Within PBE, substitutional mercury on the aluminum site (next to 1 As and 3 Sb) in trigonal Al$_{3}$AsSb$_{2}$ [P3m1] (1 in 12) is found to have an a of 4.281 Å, a unit cell dimension c of 10.64 Å, an average bond length at the dopant site (4 nearest neighbors) of 2.756 Å and a per-atom volume change ΔV/V$_{0}$ of 1.085 %. monoclinic B$_{5}$N$_{8}$Sc$_{3}$ [Cm] was studied in PBEsol, where its mean atomic volume equals 9.3 Å³ per atom. Within PBEsol, orthorhombic CGeSi$_{2}$ [Pmn2$_{1}$] is found to have a ΔH$_{f}$ of 0.15 eV per atom. Within PBE+D3(BJ), H2ZnO2 [P-3m1] is found to have a modulus of rigidity (Hill average) of 32.65 GPa, a polycrystalline Young's modulus (Hill) of 82.49 GPa, a stiffness matrix element C11 of 145.0 GPa, a stiffness matrix element C12 of 70.57 GPa, a stiffness matrix element C13 of 21.08 GPa and a stiffness matrix element C33 of 67.56 GPa.